{"compound": "Ca₂AsP₃N₈", "space_group": "P1", "method": "HSE06", "remark": "doubtful: it includes the strain energy of another functional's geometry", "formation energy referenced to the Cc phases of CaP₂N₄ and CaAs₂N₄ [meV atom⁻¹]": 8.777}